Simulation summary

MnTaTi, slab model of the (110) surface, about 11 Å thick
functional: hybrid DFT (HSE06)
density of states N(E) averaged over approximately E$_F$ ± 0.2 eV: 0.540 states/eV per atom

RuCrP2 (Pmc21), (110) surface, 8.1 Å film
functional: DFT (r2SCAN)
density of states N(E) averaged over approximately E$_F$ ± 0.2 eV: 0.459 states/eV per atom
electron spin polarization in an energy window around E$_F$: 15.47 %
maximum local spin moment: 2.868 μ_B

Ga$_2$Au$_2$CaSr (#164)
functional: DFT (r2SCAN)
density of states N(E) averaged over approximately E$_F$ ± 0.2 eV: 0.502 states/eV per atom

Cu$_2$Ti$_3$Hf (110) surface (#99), 6.3 Å film
functional: DFT (r2SCAN)
density of states N(E) averaged over approximately E$_F$ ± 0.2 eV: 1.404 states/eV per atom

TiPd4Al3 (R-3m), (11-20) surface, 10.9 Å film
functional: hybrid DFT (HSE06)
density of states N(E) averaged over approximately E$_F$ ± 0.2 eV: 0.444 states/eV per atom

α-RuI$_3$ (#148), 2D sheet, 1 layer
functional: TM
density of states N(E) averaged over approximately E$_F$ ± 0.2 eV: 1.429 states/eV per atom

MnTlCs$_2$Cl$_6$ (#225)
functional: hybrid DFT (HSE06)
density of states N(E) averaged over approximately E$_F$ ± 0.2 eV: 0.152 states/eV per atom
electron spin polarization in an energy window around E$_F$: 100 %
maximum local spin moment: 4.160 μ_B

Ti2InN (P63/mmc)
functional: DFT (PBEsol)
density of states N(E) averaged over approximately E$_F$ ± 0.2 eV: 0.557 states/eV per atom